First-principles data

Task: estimate the revPBE, Reuss's bound, as under hydrostatic pressure result for KPb2Cl5 in P21/c, No. 14.
Answer: B0 6 GPa

Q: What does optB88-vdW give for rhombohedral Bi?
A: The B0 is 33 GPa.
Experimentally, Bi (R-3m) has a bulk modulus of 31 GPa (polycrystal).